DFT results

Hg2Be4SeTe5 (P3m1)
functional: WC
volume: 25 A^3/atom

Pb2Mg4SSe5 (P3m1)
functional: r2SCAN
orientationally averaged effective hole mass (harmonic average): 1.446 m_0

Al2SSe2 (I41md), at 1 GPa
functional: M06
computed energy gap: 4.2 eV

TiPtAl2 (P4/mmm)
functional: HSE06
D(E) averaged from about 0.2 eV below to about 0.2 eV above EF: 0.266 states/eV per atom
average Fermi velocity: 5.927 10⁵ m/s

Cu2HgSnSe2S2 (Fmm2), +0.8% biaxial strain in the (001) plane
functional: SevenNet-0 (machine-learned potential)
volume: 24 A^3/atom

Cr3C2 (P4/mbm), +1.5% biaxial strain in the (110) plane, other dimensions held
functional: rSCAN
D(E) averaged from about 0.2 eV below to about 0.2 eV above EF: 0.923 states/eV per atom

GeZrO3 (Pm-3m)
functional: PBEsol
E_onset (α = 10 μm⁻¹): 2.531 eV
R at 589 nm: 30.27 %
refractive index at 589 nm: 3.424
extinction coefficient k at 589 nm: 0.266
refractive index at 193 nm: 1.463
extinction coefficient k at 193 nm: 1.538

TaIr2Al3 (P4/mmm)
functional: PET-OMat-S (machine-learned potential)
minimum optical phonon frequency ω_min at the Γ point (imaginary modes negative): 85.07 cm-1

Si5Ge3Sn2 (Cm), +1.5% uniaxial strain along [001], other dimensions held
functional: SevenNet-0 (machine-learned potential)
energy relative to the unstrained structure: 1.425 meV/atom
uniaxial tensile stress (negative in compression): 1.302 GPa

SrPd5Ga2 (Immm), +2.4% biaxial strain in the (100) plane
functional: SOGGA11
D(E) averaged from about 0.2 eV below to about 0.2 eV above EF: 0.312 states/eV per atom

BaGe7P12 (R-3), +2% biaxial strain in the (0001) plane
functional: PBEsol
energy relative to the unstrained structure: 5.699 meV/atom
mean in-plane stress (negative in compression): 2.131 GPa

V2MoTe6 (P-1)
functional: rVV10
total magnetic moment per atom: 0.0 Bohr magnetons per atom

MoAgCl6 (R-3), -1% uniaxial strain along [1-100]
functional: HISS
total magnetic moment per atom: 0.1 Bohr magnetons per atom

Pd7Sn3 (C2/m)
functional: r2SCAN
volume: 17 A^3/atom

MoIr3Pt2 (C2/m)
functional: PBEsol
volume: 14 A^3/atom

HfZr3NbN5 (Imm2), +4.5% shear strain between [001] and [010]
functional: PBEsol
D(E) averaged from about 0.2 eV below to about 0.2 eV above EF: 0.355 states/eV per atom
energy relative to the unstrained structure: 8.873 meV/atom
shear component of the stress tensor: 5.446 GPa

Cu3NbSe3Te (R3m)
functional: PBEsol
minimum optical phonon frequency ω_min at the Γ point (imaginary modes negative): 72.19 cm-1
E_onset (α = 10 μm⁻¹): 1.936 eV
R at 589 nm: 42.02 %
refractive index at 589 nm: 4.453
extinction coefficient k at 589 nm: 0.993
refractive index at 193 nm: 1.847

Ca2Ir4ZnPb3 (P-4m2)
functional: PET-OMAD-S (machine-learned potential)
remark: without LO-TO splitting
highest phonon wavenumber at q = 0 (without LO–TO splitting): 193 cm-1

TiWN2 (P3m1), +0.8% uniaxial strain along [1-100]
functional: MACE-MPA-0 (machine-learned potential)
remark: doubtful: it relaxed to a cell whose proportions differ from the given one's by over 8%
energy relative to the unstrained structure: -0.696 meV/atom
uniaxial tensile stress (negative in compression): -1.349 GPa

HfPd4Al3 (R-3m), -1% biaxial strain in the (0001) plane
functional: MS-B86bl
D(E) averaged from about 0.2 eV below to about 0.2 eV above EF: 0.478 states/eV per atom

C20H10N4S2 (P-1), at 2 GPa
functional: rVV10
minimum optical phonon frequency ω_min at the Γ point (imaginary modes negative): 26.51 cm-1

CsCuBr2 (P4/nmm)
functional: PET-OMAD-S (machine-learned potential)
C11: 30.37 GPa
C12: 35.86 GPa
C13: 6.50 GPa
C33: 32.96 GPa
C44: 4.19 GPa

TiCu4 (I4/m), +1.5% biaxial strain in the (001) plane
functional: EAM (force field)
volume: 13 A^3/atom

C2CuN2Se2 (C2/m), at 0.5 GPa
functional: r2SCAN+D4
remark: doubtful
D(E) averaged from about 0.2 eV below to about 0.2 eV above EF: 0.240 states/eV per atom
maximum spin magnetic moment on a single atom: 0.221 μB

Mg2AlBiO6 (R3), +1.6% biaxial strain in the (0001) plane, other dimensions held
functional: r2SCAN
computed energy gap: 1.9 eV

SnTe2 (I4/mcm)
functional: r2SCAN
D(E) averaged from about 0.2 eV below to about 0.2 eV above EF: 0.092 states/eV per atom

InB3N2Sb2 (Pmm2), on the lattice of InB3N2As2
functional: r2SCAN+rVV10
remark: doubtful: the gap is so narrow that the bands may be crossed or inverted
computed direct band gap: 0.244 eV

C12H24N2S2 (P-1), at 4.5 GPa
functional: rVV10
orientationally averaged effective hole mass (harmonic average): 4.996 m_0

SnGe3Se3Te (Amm2), +2% biaxial strain in the (100) plane
functional: mBJ
computed energy gap: 0.4 eV

RhCoNi2Cu2 (Cm)
functional: MACE-MPA-0 (machine-learned potential)
remark: without LO-TO splitting
highest phonon wavenumber at q = 0 (without LO–TO splitting): 257 cm-1

Pt2FeNi (Imm2)
functional: PBEsol
enthalpy of formation: -0.1 eV per atom

Ga2AlPSe3 (Cm), on the lattice of Ga2AlAsSe3
functional: r2SCAN
remark: doubtful
orientationally averaged effective hole mass (harmonic average): 0.888 m_0